First-principles data

wurtzite GaN with Y on 8.33% of the cation sites ((0001) film at -3% biaxial strain, one quasi-random Ga44Y4N48 cell, single domain) was studied in GGA-PBEsol (remark: not checked against measurements), where its second-order elastic constant C11 equals 339 GPa, its second-order elastic constant C12 equals 162 GPa, its second-order elastic constant C13 equals 120 GPa, its second-order elastic constant C33 equals 372 GPa and its second-order elastic constant C44 equals 71 GPa.

Within r2SCAN+rVV10, wurtzite Al0.75Sc0.25N carrying Ca on the cation sublattice at 2.08% site occupancy and O on the anion sublattice at 2.08% site occupancy (stress-free, one quasi-random Al35Sc12CaN47O cell, single domain) (remark: not checked against measurements) is found to have a second-order elastic constant C11 of 320 GPa, a second-order elastic constant C12 of 148 GPa, a second-order elastic constant C13 of 129 GPa, a second-order elastic constant C33 of 241 GPa and a second-order elastic constant C44 of 102 GPa.

Within GGA-PBEsol, ZrO2:(La,W) in the polar Pca2₁ phase, on 6.25% and 3.12% of cation sites respectively (stress-free, one quasi-random Zr29La2WO64 cell, single domain, axis 1 the long one and 3 along the polarization as counted from fluorite) (remark: not checked against measurements) is found to have a second-order elastic constant C11 of 318 GPa, a second-order elastic constant C22 of 355 GPa, a second-order elastic constant C33 of 341 GPa, a second-order elastic constant C23 of 123 GPa, a second-order elastic constant C13 of 102 GPa and a second-order elastic constant C12 of 131 GPa.

Hf0.5Zr0.5O2 (polar orthorhombic, Pca2_1) co-doped with Al on 6.25% and Ge on 3.12% of cation sites, with charge-compensating vacancies on 1.56% of the O sublattice (stress-free, one quasi-random Zr15Hf14Al2GeO63 cell, single domain, axis 1 the long one and 3 along the polarization as counted from fluorite) was studied in GGA-PBEsol (remark: not checked against measurements), where its second-order elastic constant C11 equals 298 GPa, its second-order elastic constant C22 equals 375 GPa, its second-order elastic constant C33 equals 383 GPa, its second-order elastic constant C23 equals 133 GPa, its second-order elastic constant C13 equals 95 GPa and its second-order elastic constant C12 equals 124 GPa.

polar orthorhombic (Pca21) ZrO2 with Sr on 6.25% of the cation sites and compensating vacancies on 3.12% of the O sites ((111) film at -2% biaxial strain, one quasi-random Zr30Sr2O62 cell, single domain, axis 1 the long one and 3 along the polarization as counted from fluorite) was studied in r2SCAN+rVV10 (remark: not checked against measurements), where its second-order elastic constant C11 equals 366 GPa, its second-order elastic constant C22 equals 354 GPa, its second-order elastic constant C33 equals 355 GPa, its second-order elastic constant C23 equals 123 GPa, its second-order elastic constant C13 equals 129 GPa and its second-order elastic constant C12 equals 158 GPa.

Within LDA, wurtzite GaN with Sb on 33.3% of the cation sites (stress-free, one quasi-random Ga32Sb16N48 cell, single domain) (remark: not checked against measurements) is found to have a second-order elastic constant C11 of 220 GPa, a second-order elastic constant C12 of 92 GPa, a second-order elastic constant C13 of 95 GPa, a second-order elastic constant C33 of 166 GPa and a second-order elastic constant C44 of 48 GPa.

Within GGA-PBEsol, polar orthorhombic (Pca21) Hf0.5Zr0.5O2 with Er on 6.25% of the cation sites and compensating vacancies on 1.56% of the O sites ((111) film at +2% biaxial strain, one quasi-random Hf15Zr15Er2O63 cell, single domain, axis 1 the long one and 3 along the polarization as counted from fluorite) (remark: not checked against measurements) is found to have a second-order elastic constant C11 of 295 GPa, a second-order elastic constant C22 of 355 GPa, a second-order elastic constant C33 of 356 GPa, a second-order elastic constant C23 of 112 GPa, a second-order elastic constant C13 of 85 GPa and a second-order elastic constant C12 of 109 GPa.

Within LDA, wurtzite ZnO co-doped with Li (16.7% of cation sites) and Sc (16.7% of cation sites) (stress-free, one quasi-random Zn32Li8Sc8O48 cell, single domain) (remark: not checked against measurements) is found to have a second-order elastic constant C11 of 178 GPa, a second-order elastic constant C12 of 115 GPa, a second-order elastic constant C13 of 101 GPa, a second-order elastic constant C33 of 137 GPa and a second-order elastic constant C44 of 41 GPa.

wurtzite GaN doped with 25% Er on the cation sites (stress-free, one quasi-random Ga36Er12N48 cell, single domain) was studied in LDA (remark: not checked against measurements), where its second-order elastic constant C11 equals 271 GPa, its second-order elastic constant C12 equals 137 GPa, its second-order elastic constant C13 equals 122 GPa, its second-order elastic constant C33 equals 253 GPa and its second-order elastic constant C44 equals 71 GPa.

polar orthorhombic (Pca21) Hf0.5Zr0.5O2 with N on 6.25% of the anion sites and compensating vacancies on 3.12% of the O sites (stress-free, one quasi-random Hf16Zr16O58N4 cell, single domain, axis 1 the long one and 3 along the polarization as counted from fluorite) was studied in r²SCAN (remark: not checked against measurements), where its second-order elastic constant C11 equals 349 GPa, its second-order elastic constant C22 equals 419 GPa, its second-order elastic constant C33 equals 418 GPa, its second-order elastic constant C23 equals 139 GPa, its second-order elastic constant C13 equals 104 GPa and its second-order elastic constant C12 equals 136 GPa.

wurtzite ZnO doped with 33.3% Mg on the cation sites ((0001) film at -1% biaxial strain, one quasi-random Zn32Mg16O48 cell, single domain) was studied in GGA-PBEsol (remark: not checked against measurements), where its second-order elastic constant C11 equals 200 GPa, its second-order elastic constant C12 equals 120 GPa, its second-order elastic constant C13 equals 105 GPa, its second-order elastic constant C33 equals 211 GPa and its second-order elastic constant C44 equals 38 GPa.

polar orthorhombic (Pca21) HfO2 with Be on 3.12% of the cation sites and compensating vacancies on 1.56% of the O sites (stress-free, one quasi-random Hf31BeO63 cell, single domain, axis 1 the long one and 3 along the polarization as counted from fluorite) was studied in GGA-PBEsol (remark: not checked against measurements), where its second-order elastic constant C11 equals 360 GPa, its second-order elastic constant C22 equals 371 GPa, its second-order elastic constant C33 equals 360 GPa, its second-order elastic constant C23 equals 119 GPa, its second-order elastic constant C13 equals 111 GPa and its second-order elastic constant C12 equals 143 GPa.

wurtzite AlN co-doped with Be (16.7% of cation sites) and Si (16.7% of cation sites) (stress-free, one quasi-random Al32Be8Si8N48 cell, single domain) was studied in HSE (remark: not checked against measurements), where its second-order elastic constant C11 equals 399 GPa, its second-order elastic constant C12 equals 127 GPa, its second-order elastic constant C13 equals 106 GPa, its second-order elastic constant C33 equals 386 GPa and its second-order elastic constant C44 equals 126 GPa.

Within r²SCAN, wurtzite AlN with Ga on 4.17% of the cation sites and Lu on 4.17% of the cation sites (stress-free, one quasi-random Al44Ga2Lu2N48 cell, single domain) (remark: not checked against measurements) is found to have a second-order elastic constant C11 of 383 GPa, a second-order elastic constant C12 of 138 GPa, a second-order elastic constant C13 of 110 GPa, a second-order elastic constant C33 of 360 GPa and a second-order elastic constant C44 of 115 GPa.

polar orthorhombic (Pca21) Hf0.5Zr0.5O2 with Lu on 18.8% of the cation sites and compensating vacancies on 4.69% of the O sites (stress-free, one quasi-random Hf13Zr13Lu6O61 cell, single domain, axis 1 the long one and 3 along the polarization as counted from fluorite) was studied in HSE (remark: not checked against measurements; the polar phase is strongly distorted), where its second-order elastic constant C11 equals 346 GPa, its second-order elastic constant C22 equals 390 GPa, its second-order elastic constant C33 equals 391 GPa, its second-order elastic constant C23 equals 131 GPa, its second-order elastic constant C13 equals 108 GPa and its second-order elastic constant C12 equals 129 GPa.

polar orthorhombic (Pca21) Hf0.5Zr0.5O2 with Ce on 6.25% of the cation sites ((001) film at -2% biaxial strain, one quasi-random Hf15Zr15Ce2O64 cell, single domain, axis 1 the long one and 3 along the polarization as counted from fluorite) was studied in LDA (remark: not checked against measurements), where its second-order elastic constant C11 equals 457 GPa, its second-order elastic constant C22 equals 406 GPa, its second-order elastic constant C33 equals 421 GPa, its second-order elastic constant C23 equals 159 GPa, its second-order elastic constant C13 equals 159 GPa and its second-order elastic constant C12 equals 212 GPa.

Within LDA, HfO2:(La,Nb) in the polar Pca2₁ phase, on 6.25% and 6.25% of cation sites respectively (stress-free, one quasi-random Hf28La2Nb2O64 cell, single domain, axis 1 the long one and 3 along the polarization as counted from fluorite) (remark: not checked against measurements) is found to have a second-order elastic constant C11 of 393 GPa, a second-order elastic constant C22 of 402 GPa, a second-order elastic constant C33 of 375 GPa, a second-order elastic constant C23 of 141 GPa, a second-order elastic constant C13 of 128 GPa and a second-order elastic constant C12 of 164 GPa.

Within LDA, wurtzite GaN co-doped with Li (2.08% of cation sites) and Zr (4.17% of cation sites) (stress-free, one quasi-random Ga45Zr2LiN48 cell, single domain) (remark: not checked against measurements) is found to have a second-order elastic constant C11 of 341 GPa, a second-order elastic constant C12 of 136 GPa, a second-order elastic constant C13 of 106 GPa, a second-order elastic constant C33 of 364 GPa and a second-order elastic constant C44 of 89 GPa.

Within GGA-PBEsol, polar orthorhombic HfO2 containing Si on 3.12% of cation sites and uncompensated V_O on 1.56% of O sites (stress-free, one quasi-random Hf31SiO63 cell, single domain, axis 1 the long one and 3 along the polarization as counted from fluorite) (remark: not checked against measurements) is found to have a second-order elastic constant C11 of 370 GPa, a second-order elastic constant C22 of 389 GPa, a second-order elastic constant C33 of 375 GPa, a second-order elastic constant C23 of 133 GPa, a second-order elastic constant C13 of 114 GPa and a second-order elastic constant C12 of 149 GPa.

polar orthorhombic (Pca21) HfO2 with Ca on 3.12% of the cation sites and compensating vacancies on 1.56% of the O sites ((001) film at -2% biaxial strain, one quasi-random Hf31CaO63 cell, single domain, axis 1 the long one and 3 along the polarization as counted from fluorite) was studied in r2SCAN+rVV10 (remark: not checked against measurements), where its second-order elastic constant C11 equals 459 GPa, its second-order elastic constant C22 equals 407 GPa, its second-order elastic constant C33 equals 429 GPa, its second-order elastic constant C23 equals 151 GPa, its second-order elastic constant C13 equals 147 GPa and its second-order elastic constant C12 equals 203 GPa.

the polar Pca2₁ phase of ZrO2 with 12.5 cat.% Ti ((001) film at +2% biaxial strain, one quasi-random Zr28Ti4O64 cell, single domain, axis 1 the long one and 3 along the polarization as counted from fluorite) was studied in LDA (remark: not checked against measurements), where its second-order elastic constant C11 equals 228 GPa, its second-order elastic constant C22 equals 348 GPa, its second-order elastic constant C33 equals 340 GPa, its second-order elastic constant C23 equals 107 GPa, its second-order elastic constant C13 equals 68 GPa and its second-order elastic constant C12 equals 65 GPa.

polar orthorhombic (Pca21) HfO2 with Gd on 12.5% of the cation sites and compensating vacancies on 3.12% of the O sites ((001) film at +2% biaxial strain, one quasi-random Hf28Gd4O62 cell, single domain, axis 1 the long one and 3 along the polarization as counted from fluorite) was studied in r2SCAN+rVV10 (remark: not checked against measurements), where its second-order elastic constant C11 equals 169 GPa, its second-order elastic constant C22 equals 316 GPa, its second-order elastic constant C33 equals 328 GPa, its second-order elastic constant C23 equals 91 GPa, its second-order elastic constant C13 equals 49 GPa and its second-order elastic constant C12 equals 35 GPa.

polar orthorhombic (Pca21) ZrO2 with Tm on 12.5% of the cation sites and compensating vacancies on 3.12% of the O sites (stress-free, one quasi-random Zr28Tm4O62 cell, single domain, axis 1 the long one and 3 along the polarization as counted from fluorite) was studied in r²SCAN (remark: not checked against measurements; the polar phase is strongly distorted), where its second-order elastic constant C11 equals 331 GPa, its second-order elastic constant C22 equals 382 GPa, its second-order elastic constant C33 equals 378 GPa, its second-order elastic constant C23 equals 130 GPa, its second-order elastic constant C13 equals 102 GPa and its second-order elastic constant C12 equals 129 GPa.

polar Pca2₁ ZrO2 with cation-site Y and anion-site F fractions of 3.12% and 1.56% respectively (stress-free, one quasi-random Zr31YO63F cell, single domain, axis 1 the long one and 3 along the polarization as counted from fluorite) was studied in r2SCAN+rVV10 (remark: not checked against measurements), where its second-order elastic constant C11 equals 371 GPa, its second-order elastic constant C22 equals 383 GPa, its second-order elastic constant C33 equals 371 GPa, its second-order elastic constant C23 equals 126 GPa, its second-order elastic constant C13 equals 110 GPa and its second-order elastic constant C12 equals 146 GPa.